Computed values

| Compound | Symmetry | Functional | Volume [Å³/atom] |
|---|---|---|---|
| tetragonal Mg4 O1 P2 | I4/mmm | r2SCAN meta-GGA | 15 |